Calculated properties

amorphous SiO2 with 4.1 OH/nm², bis(ethylcyclopentadienyl)ruthenium adsorbed on a full inhibitor layer of butyl(dimethylamino)dimethylsilane (bound by SiMe2(nBu)(NMe2) + H* → SiC6H15* + C2H7N; 2.1 per nm²), less one molecule per cell,, 1.45 nm² cell
functional: r2SCAN+rVV10
remark: one patch of a glass that a learned potential made; the slab has a lower form
closest approach of the molecule's Ru to any surface H atom: 2.60 Å
z(Ru, precursor) − z(top heavy atom, undisturbed layer): -1.7 Å
Q_Bader(adsorbate): 0.06 e

amorphous TiO2 with 4.1 OH/nm², (1-ethyl-1,4-cyclohexadiene)(ethylbenzene)ruthenium adsorbed, 1.46 nm² cell
functional: r2SCAN+rVV10
remark: crowded by its periodic images; one patch of a glass that a learned potential made
closest approach of the molecule's Ru to any surface H atom: 2.51 Å
maximum fractional increase in the molecule's Ru-C bond length upon adsorption: 3 %
Q_Bader(adsorbate): 0.13 e